{"formula": "Zn₂IrSr", "sg": "R3̄m, No. 166", "case": "(112̄0) surface plane, 8.6 Å film", "xc": "MS-B86bl", "vacuum work function [eV]": 3.56}
{"formula": "Zn₂Mg₂Ca₃", "case": "(100) thin film, about 11 Å thick (on the ordered crystal's own axes), with In for the outermost Mg", "xc": "DFT (LDA)", "vacuum work function [eV]": 3.65}
{"formula": "Fe2Co2Ni", "sg": "I4mm", "case": "(110) surface, 6.9 Å film", "xc": "DFT (r2SCAN)", "vacuum work function [eV]": 4.40}
{"formula": "Pd₇Ti", "sg": "I4/mmm, No. 139", "case": "(1 0 0) surface plane, 5.8 Å film", "xc": "DFT (r2SCAN)", "vacuum work function [eV]": 4.73}
{"formula": "AlGa₄La₅", "sg": "P4/mmm, No. 123", "case": "(1 0 1) surface plane, 7.3 Å film", "xc": "DFT-PBEsol", "vacuum work function [eV]": 3.35}
{"formula": "Ag₃Pd", "sg": "Pmmn, No. 59", "case": "(1 0 0) surface plane, 7.0 Å film", "xc": "DFT (r2SCAN)", "remark": "doubtful", "vacuum work function [eV]": 4.51}
{"formula": "Pd₂Ta", "case": "(001) thin film, about 12 Å thick", "xc": "TM", "vacuum work function [eV]": 5.13}
{"formula": "Hf2TaS3Se3", "case": "sheet", "xc": "DFT-PBEsol", "remark": "doubtful", "vacuum work function [eV]": 5.03}
{"formula": "Pt₂RhB", "sg": "Pmmn, No. 59", "case": "(1 0 0) surface plane, 6.9 Å film", "xc": "hybrid DFT (HSE06)", "vacuum work function [eV]": 4.89}
{"formula": "ScPd6Sn2", "sg": "P-62m", "case": "(10-10) surface, 19.4 Å film", "xc": "hybrid DFT (HSE06)", "vacuum work function [eV]": 4.67}
{"formula": "Co₂Ir₂Ru", "sg": "P3̄m1, No. 164", "case": "(101̄0) surface plane, 9.2 Å film", "xc": "DFT (r2SCAN)", "vacuum work function [eV]": 4.70}
{"formula": "PtY₅Se₄", "sg": "I4/mmm, No. 139", "case": "(1 0 0) surface plane, 8.0 Å film", "xc": "SOGGA", "vacuum work function [eV]": 3.16}
{"formula": "Rh₂TiSi", "sg": "I4/mmm, No. 139", "case": "(1 0 0) surface plane, 5.9 Å film", "xc": "DFT (r2SCAN)", "vacuum work function [eV]": 4.30}
{"formula": "PtSrAs", "sg": "I4₁md, No. 109", "case": "(1 0 0) surface plane, 12.8 Å film", "xc": "DFT (LDA)", "vacuum work function [eV]": 2.98}
{"formula": "Ga2TeS", "case": "Cd substituting for Ga (next to 1 Ga and 3 Te) in a sheet, 1 in 18", "xc": "DFT-PBEsol", "remark": "doubtful", "vacuum work function [eV]": 4.80}
{"formula": "SnScSr", "sg": "P4/nmm, No. 129", "case": "(1 0 0) surface plane, 7.2 Å film", "xc": "DFT (LDA)", "vacuum work function [eV]": 3.35}